{"compound": "low-density amorphous InGaZnO4 (4.75 g/cm³)", "system": "O atom (bonded to 2 Ga and 1 Zn; 3.38 Å from the defect) at an O vacancy (charge 0; the missing O was bonded to 3 In; nearest metals In at 1.8 Å, In at 1.9 Å, In at 2.3 Å, Ga at 3.2 Å and Zn at 3.6 Å)", "method": "r2SCAN", "remark": "such values missed their lab check; a learned potential made the glass", "quadrupole coupling C_Q of ¹⁷O [MHz]": 5.67, "field-gradient asymmetry η": 0.34}